Computed values

Compound & Case & Method & Total spin moment ms of the cell [μB] & Highest spin moment of any atom [μB] \\
\hline
gamma-silver sulfide iodide & Te substituting for I (Te_I), 1 of 9 replaced & mTASK & 1 & 0.190 \\